Computed values

| crystal | symmetry | system | theory | remark | magnetization M [μ_B/atom] |
|---|---|---|---|---|---|
| CrCo5 | P1 | - | GGA-PBEsol | doubtful | 0.7 |
| NpH2 | Fm-3m | (111) surface, 11.8 Å film | rVV10 | not the ground state | 1.3 |
| CeGe2Rh2 | I4/mmm | - | GGA-PBEsol | doubtful | 0.1 |
| Co3Ni2PtRh2 | Cm | - | HSE | - | 1.3 |
| CrN5Nb4 | I4/m | (001) facet, 6.5 Å thin film | HSE12s | - | 0.3 |
| Fe4NiPt | Pmmm | (110) facet, 6.2 Å thin film | HSE | - | 2.3 |
| Co3Nb2Ru | P63/mmc | - | HSE | - | 1.0 |
| Cl6Mg2Mn | C2/m | - | rVV10 | - | 0.6 |
| ScFeIrRh | F-43m | (110) surface, 8.7 Å film | r²SCAN | - | 1.0 |
| Ba6Ni2S7O | C2 | - | GGA-PBEsol | - | 0.2 |
| In5Sc4Ti | P4/mmm | (110) facet, 4.4 Å thin film | GGA-PBEsol | - | 0.1 |
| NbFe | Pm-3m | - | BLYP | - | 0.5 |